* GeSb4Se7 (space group P-3m1, #164), Cl-on-Se substitution (site 3 of 4), 1 out of 28: rVV10 substitution energy -0.29 eV
* RbMo3S3 (space group P63/m, #176), K-on-Rb substitution, 1 out of 4: r²SCAN+SOC substitution energy 0.11 eV
* La2Y2Zr3O12 (space group R-3, #148), Sc-on-La substitution, 1 out of 4: HSE06 substitution energy 0.31 eV
* A-type yttrium oxide (space group P-3m1, #164), Gd-on-Y substitution, 1 out of 18: MACE-MPA-0 (machine-learned potential) substitution energy 0.14 eV
* TaP (space group I41md), Hf substituting for Ta, 1 in 18: PBEsol substitution energy -0.35 eV
* HfZrNi2Ge4 (space group P4mm, #99), Mn-on-Ni substitution, 1 out of 8: GAM substitution energy 1.13 eV
* gamma′-TaCo3, Sn-on-Co substitution, 1 out of 24: vdW-DF-cx (remark: doubtful: it includes the strain energy of another functional's geometry) substitution energy 0.97 eV
* BaCaZnIn (space group F-43m, #216), Hf-on-Ca substitution, 1 out of 8: TM (remark: doubtful: it includes the strain energy of another functional's geometry) substitution energy 1.30 eV
* YSi2 (space group P6/mmm), Be substituting for Si, 1 in 16: PET-OMat-S (machine-learned potential) substitution energy -0.75 eV
* Hf3Ta2Ga3 (space group P63/mcm, #193), Si-on-Ga substitution, 1 out of 12: HSE06 substitution energy -1.03 eV
* SrSn2Te3 (space group C2/m, #12), Sb-on-Te substitution (site 1 of 2), 1 out of 15: HSE06 (remark: doubtful: the cells may differ in a second way, such as a distortion that only some of them made, so their differences needn't come from the stated change) substitution energy 1.56 eV
* Nb2WAlC2 (space group P3m1, #156), Cr-on-W substitution (3-fold site), 1 out of 8: PET-OMat-S (machine-learned potential) substitution energy -0.11 eV
* As8Se3 (space group R-3m, #166), P-on-Se substitution (6-fold site), 1 out of 12: LDA (remark: doubtful: it includes the strain energy of another functional's geometry) substitution energy 0.81 eV
* CV2 (space group P-3m1, #164), Au-on-vanadium substitution, 1 out of 18: HSE06 (remark: doubtful: it includes the strain energy of another functional's geometry) substitution energy 3.33 eV
* Mn2CoAl (space group F-43m, #216), Zn-on-Mn substitution (next to 4 Co and 4 Mn), 1 out of 16: PBEsol (remark: doubtful) substitution energy 0.77 eV
* InS (indium monosulfide), Ge-on-In substitution in a sheet, 1 out of 18: HSE06 (remark: doubtful: it includes the strain energy of another functional's geometry) substitution energy 1.88 eV